First-principles data

| crystal | symmetry | system | functional | workfunction [eV] |
|---|---|---|---|---|
| Ge<sub>3</sub>Ti<sub>4</sub>V(1 0 0) | I4/mcm, tetragonal | 9.9 Å film | GGA-PBEsol | 4.04 |